First-principles data

formula; symmetry; theory; mass per unit volume [g/cm^3]; formation energy with respect to competing phases [meV/atom]; cohesive energy (E_coh) [eV atom⁻¹]; Fermi-level density of states [per eV per atom]
CrHfNb10Te16; Pm; r²SCAN; 7.05; 42; 4.50; 0.38